## bare Mo(110) surface, ordered monolayer of the phosphonic acid C8H19O3P (R-PO(OH)2 → RPO3* + H2, R = octyl)
optB88-vdW on rev-vdW-DF2 geometries results
remark: not checked against measurements; a small difference, which magnifies errors
incremental reaction energy per added molecule (3.58 → 4.09 nm⁻², negative if exothermic): -3.9 eV
incremental reaction energy per added molecule (4.09 → 4.77 nm⁻², negative if exothermic): -3.8 eV

## boron-doped Si3Ge (P-4m2) containing 2.5×10²⁰ cm⁻³ of substitutional B_Si (0.694% of that sublattice), ordered alloy, periodic array of neutral dopants, site beside 4 Si, at the undoped r2SCAN lattice, site symmetry -42m, no spin-orbit coupling
LAK on r2SCAN geometries results
remark: the same calculation in HSE06 missed its lab check; another form is close in energy, and other methods may prefer it
hole optical mass from rigid-band filling of the pure host to the same carrier concentration: 0.331 m_e
ħω_p (unscreened, undoped host in the RBA, equal hole density): 1.02 eV

## amorphous In-Ga-Zn oxide (In:Ga:Zn = 1:3:6), Zn atom (bonded to 4 O; 3.15 Å from the defect) at an O vacancy holding one H (charge -1; as H on metal; the missing O was bonded to 1 In and 2 Zn; nearest metals Zn at 1.8 Å, In at 2.1 Å, Zn at 2.8 Å, Zn at 2.8 Å and Zn at 3.0 Å)
HSE06 on r2SCAN geometries results
remark: such values missed their lab check; a learned potential made the glass; it may ionize in a larger cell; metals trap two of the electrons, and in HSE06 such forms are almost never as stable as charge +1
⁶⁷Zn NQCC (C_Q): 22.5 MHz

## wurtzite AlN doped with Sc (16.7% of all cation sites), with the dopants restricted to alternating c-planes, stress-free, Al40Sc8N48 cell, single domain
hybrid DFT (HSE06) results
e33: 1.84 C/m²
e31: -0.64 C/m²
e15: -0.30 C/m²
piezoelectric modulus e31,f of a laterally clamped film: -1.40 C/m²

## a free-standing (110) film of 6 cation layers cut from tetragonal (P42/nmc) Hf0.5Zr0.5O2, indexed on a 3.6 × 3.6 × 5.2 Å cell, Hf and Zr in alternate planes, with 4 H2O taken up on each face per 26 Å² cell
one-shot HSE06 on r2SCAN+rVV10 orbitals and geometries results
remark: not checked against measurements
energy above the monoclinic bulk (space group P21/c), with H2O referenced to the free molecule at 0 K: -86.5 meV per cation
relative energy of the parent bulk polymorph, referenced to bulk monoclinic P21/c: 125.9 meV per cation

## gaseous ReF2⁺, quintet, cation of: rhenium difluoride
ωB97X-D3(BJ) results
harmonic frequency 1 of 3 (lowest to highest): 153 cm-1
harmonic frequency 2 of 3 (lowest to highest): 781 cm-1
harmonic frequency 3 of 3 (lowest to highest): 787 cm-1

## underdense amorphous InGaZnO4 of density 5.24 g/cm³, Ga atom (neighbours O at 1.81, 1.83, 1.87 and 1.87 Å; nearest metal Ga at 3.04 Å), defect-free, quenched sample 5
HSE06 ΔSCF on r2SCAN geometries results
remark: not checked against measurements; a learned potential made the glass
Ga 2p BE shift vs. mean Ga BE of the defect-free film: 0.19 eV

## Al3 Ni1 [Pnma], substitutional Cl impurity at the Al site, the 4c Al site
DFT (PBEsol) results
remark: not checked against measurements
relative formation energy of Cl (most stable site = 0) under extreme Al-rich conditions, at which a native defect forms at no energy cost: 0.75 eV
relative formation energy of Cl (most stable site = 0) under extreme Ni-rich conditions, at which a native defect forms at no energy cost: 0.00 eV
relative formation energy of Cl (most stable site = 0) at chemical potentials midway between the two limits: 0.00 eV

## ring → chain transition of a C6 cluster adsorbed on the aluminum-terminated (110) face of Al3Ta, chain-C6: a chain of bare carbon atoms, ring-C6: a ring of bare carbon atoms
RPBE//rev-vdW-DF2 results
remark: not checked against measurements
reaction energy relative to isolated adsorbed species, without coadsorbate interactions: -1.21 eV

## rutile SnO2 [P42/mnm], vacancy on the O sublattice, neutral, 1e20 defects/cm³, 300 K, relaxation-time approximation
r2SCAN + T-matrix and Boltzmann transport results
remark: this method missed its lab check; a lower structure may have been missed; this charge state may not be the stable one
phonon frequency at 50% cumulative lattice thermal conductivity: 3.2 THz
MFP below which phonons contribute 50% of the lattice thermal conductivity: 31 nm

## RuH2(PF3)2 on Al-terminated RuAl(100)
RPBE//rev-vdW-DF2 results
remark: the same calculation in rev-vdW-DF2 missed its lab check; some starts fell apart, so it may be short-lived
ΔE_form (ref. Ru(s), HF(g), PH3(g), H2(g)): -5.26 eV

## amorphous 2:1:1 indium-gallium-zinc oxide, In atom (bonded to 6 O at 2.07 to 2.45 Å), defect-free, quenched sample 6
r2SCAN with semicore states results
remark: such values missed their lab check, which had only other elements; a learned potential made the glass; the sign means little, as η is near 1
¹¹⁵In NQCC (C_Q): 216 MHz